DFT results

With r²SCAN, we obtain for TlKIn2O2 (Cm) (at 6 GPa) a density of states within about 0.2 eV of the Fermi energy of 0.083 states/eV per atom.

With MS-PBEl, we obtain for Ca2N2S (C2/c) (pressure: 8 GPa) a calculated band gap of 0.00 eV.

With revTPSS, we obtain for CaAu5Si2 (calcium gold silicide) (Immm) a density of states within about 0.2 eV of the Fermi energy of 0.316 states/eV per atom.

With r²SCAN, we obtain for BaSrCo4O8 (barium strontium cobalt oxide) (P-3) (+1.5% [0001] uniaxial strain) a magnetic moment per atom of 0.00 Bohr magnetons per atom.

Calculations on Rb2ZnHgF6 (rubidium zinc mercury fluoride) (Fm-3m) with GGA-PBEsol yield an ε(0) of 12.2.

With GFN1-xTB (tight binding), we obtain for Sn2Si5C6Ge (R3m) (at 5 GPa) an average volume per atom of 12.7 Å³ per atom.

Calculations on CGeSi3 (C2/m) with MACE-MPA-0 (machine-learned potential) yield a softest optical mode frequency at q = 0 (negative if unstable) of 92.82 cm-1.

Calculations on TaV2Si6 (tantalum vanadium silicide) (C222) (under biaxial strain of +1.5% in the (001) plane) with GGA-PBEsol yield a density of states within about 0.2 eV of the Fermi energy of 0.473 states/eV per atom, an energy difference ΔE with respect to the unstrained lattice of 7.372 meV/atom and an average in-plane stress (tensile positive) of 5.950 GPa.

With r²SCAN, we obtain for GaAl5B2N8 (P3m1) a calculated band gap of 3.78 eV.

Calculations on WNiAl intermetallic (Cmmm) with GGA-PBEsol yield a ΔH_f of -0.16 eV atom⁻¹.

With r²SCAN, we obtain for CoPt5Si3 (cobalt platinum silicide) (I-4m2) a softest optical mode frequency at q = 0 (negative if unstable) of 74.11 cm-1.

Calculations on Mo2Co intermetallic (I4/mcm) with GGA-PBEsol yield an average volume per atom of 13.6 Å³ per atom.